First-principles data

At the GGA-PBEsol level, Na6TeSeH2 in Fm-3m shows a bulk modulus of 27 GPa.
At the PET-MAD-S 1.6 (machine-learned potential) level, YBiMo2N6 in C2/c shows a bulk modulus of 69 GPa.
At the GGA-PBEsol level, Hf2Si (dihafnium silicide) in P-62m shows a bulk modulus of 147 GPa.
At the PET-OMAD-S (machine-learned potential) level, Ti2OsRu3Si2 in Pn-3m shows a bulk modulus of 248 GPa.
At the Stillinger-Weber (force field) level, Hg2Zn3Se3Te2 in R3m shows a bulk modulus of 59 GPa.
At the SevenNet-0 (machine-learned potential) level, La2YGa6 in R-3m shows a bulk modulus of 69 GPa.
According to MACE-MPA-0 (machine-learned potential), Ta2VFe in Fm-3m has a bulk modulus of 222 GPa.
According to GGA-PBEsol, SrMg2AsP in Cmmm has a bulk modulus of 47 GPa.
At the SevenNet-l3i5 (machine-learned potential) level, Fe2PtAu in P4/mmm shows a bulk modulus of 261 GPa.
At the PET-OMAD-S (machine-learned potential) level, Hf6In2N in P-3m1 shows a bulk modulus of 117 GPa.
At the SevenNet-l3i5 (machine-learned potential) level, NbMnRuIr in F-43m shows a bulk modulus of 241 GPa.
According to PET-OMat-S (machine-learned potential), Ti3TaCo8 in P-4m2 has a bulk modulus of 186 GPa.